* amorphous InGaZnO4 generated with a cooling rate of 270 K/ps, In atom (bonded to 6 O; 3.53 Å from the defect) at interstitial H (charge -1; as H on metal; nearest metals Ga at 1.6 Å, Ga at 2.2 Å, In at 2.2 Å, Ga at 2.8 Å and Zn at 3.0 Å): r²SCAN (remark: not checked against measurements; a learned potential made the glass; usually not the lowest form at this charge; without the cell's charged background, about 0.2 eV higher per unit of positive charge; with the core hole its sign may differ) In 1s binding energy shift in the initial-state approximation, relative to the In mean in the pristine film -0.07 eV, In 1s binding energy shift in the initial-state approximation, relative to the same atom without the defect -0.06 eV